| compound | symmetry | case | functional | remark | result | lab value |
|---|---|---|---|---|---|---|
| ZnS2C2O6F6 | R-3, no. 148 | 2D form, 2 layers | r2SCAN+D3(BJ) | - | ionization potential 7.98 eV | - |
| AgAl | P-3, no. 147 | - | HSE12 | - | density of states within about 0.4 eV of the Fermi level 0.157 states/eV per atom | - |
| Mg2Y3In | P-3m1, no. 164 | - | SOGGA | - | volume 25.9 Å³ per atom | - |
| CrB2 | P63/mmc, no. 194 | neutral B interstitial (B_i), 48-atom cell, Cr-rich | r2SCAN+rVV10 | - | defect formation energy 2.15 eV | - |
| PtPd8Sn2 | - | (001)-cut slab, about 12 Å thick (on the ordered crystal's own axes) | HSE12s | - | calculated band gap 0.00 eV | - |
| C | Fd-3m | - | r²SCAN | - | lattice constant a 3.560 Å; density 3.536 g/cm³; mean distance to the nearest neighbour 1.542 Å; mean distance from C to its 4 nearest neighbours 1.542 Å | a = 3.568 Å (cubic (diamond)), density 3.52 g/cm³ (diamond, 300 K) |
| PrPdGa | Pnma, no. 62 | - | TASK | - | density of states within about 0.4 eV of the Fermi level 0.999 states/eV per atom; spin polarisation near the Fermi level 60.10 %; largest spin moment on one atom 2.003 μB | - |
| Cr3C2(0001) | R-3c, no. 167 | 6.8 Å film | r²SCAN | - | electron affinity 5.73 eV | - |
| Ca3PdZn8 | C2/m, no. 12 | - | r²SCAN | - | calculated band gap 0.00 eV | - |
| AgPbAsS3 | P21/c | (001) surface, 10.9 Å film | SCAN | - | calculated smallest direct gap 1.883 eV | - |
| Rb3K2AuBi2 | R-3m, no. 166 | neutral Au vacancy (VAu), 32-atom cell | PBEsol | - | calculated gap between filled and empty levels 0.000 eV | - |
| Co2Ni | I41/amd | (001) surface, 5.2 Å film | PBEsol+SOC | doubtful | net moment 1.44 μB per atom | - |
| Cs5AgO2Te | P4/mmm, no. 123 | neutral Ag vacancy (VAg), 36-atom cell, from the pure elements | PBEsol | - | defect formation energy 1.82 eV | - |
| Mg2PdGa8 | P4/mmm | neutral Mg vacancy, 33-atom cell, from the pure elements | HSE06 | doubtful: it includes the strain energy of another functional's geometry | defect formation energy 0.30 eV | - |
| ordered Sc0.4In0.2Al0.4N(010) | Imm2, no. 44 | 8.8 Å film | HSE12 | - | electron affinity 1.72 eV | - |
| La2Ir3ZnGe4 | C222, no. 21 | neutral La vacancy (VLa), 30-atom cell | HSE06 | - | density of states within about 0.4 eV of the Fermi level 0.407 states/eV per atom | - |
| Nb3ZnMgIn | I4/mmm | - | PBEsol | - | energy of formation 0.00 eV per atom | - |
| YLu2Au5 | Amm2 | - | r²SCAN | - | density of states within about 0.4 eV of the Fermi level 0.511 states/eV per atom; shear modulus (Hill average) 37.07 GPa; Young's modulus (Hill average) 99.63 GPa; highest zone-centre vibration of the computed cell 162.7 cm⁻¹; Poisson's ratio (Hill average) 0.344; longitudinal speed of sound in a polycrystal 3.355 km/s | - |
| CaFAt | P4/nmm, no. 129 | - | LDA | - | mean electron mass 0.23 electron masses | - |
| RbLi2InCl6 | R-3 | neutral H interstitial, 30-atom cell | HSE06 | - | largest shift of a host atom 1.855 Å | - |
| GeS | Amm2, no. 38 | Sb substitutional on Ge (SbGe) (4-fold site), 1 in 12 | r²SCAN | doubtful: it includes the strain energy of another functional's geometry | substitution energy 0.53 eV | - |
| L12 AuCu3 | - | Y substitutional on Au (YAu), 1 in 8 | HSE06 | - | density of states within about 0.4 eV of the Fermi level 0.249 states/eV per atom | - |
| RbCdSbBr5Cl | P1 | - | LDA | - | calculated band gap 2.92 eV | - |
| SrIrIn2Ga2 | Pmma, no. 51 | neutral Ir interstitial (Ir_i), 24-atom cell | r2SCAN+SOC | - | density of states within about 0.4 eV of the Fermi level 0.191 states/eV per atom | - |
| TaMo6 | I4/mmm, no. 139 | - | PBEsol | without LO-TO splitting | top optical phonon 269 cm⁻¹ | - |
| ordered CrIn2Se0.5S3.5 | Cm, no. 8 | - | PBEsol | - | energy of formation -0.57 eV per atom | - |
| beta-ZrSi | - | - | PBEsol | - | energy of formation -1.03 eV per atom | ZrSi (phase not stated): formation enthalpy -155 kJ/mol (298 K) |
| Ba2CoZnN | P4/mmm, no. 123 | Ga substitutional on Co (GaCo), 1 in 6 | HSE06 | - | density of states within about 0.4 eV of the Fermi level 0.505 states/eV per atom | - |
| ScNbO4 | C2/c | (010) surface, 5.2 Å film | r²SCAN | doubtful: the cells may differ in a second way, such as a distortion that only some of them made, so their differences needn't come from the stated change | electron affinity 2.85 eV | - |
| Nb3B2 | P4/mbm | S substituting for B, 1 in 12 | TM | - | density of states within about 0.4 eV of the Fermi level 0.306 states/eV per atom | - |
| Li2LaSbO4 | Imma, no. 74 | - | r²SCAN | - | calculated band gap 1.33 eV | - |
| Pt4Ni4Ge5Si3 | Cm | neutral Pt-on-Ge antisite (site 1 of 4), 32-atom cell, from the pure elements | LDA | doubtful: it includes the strain energy of another functional's geometry | defect formation energy 0.87 eV | - |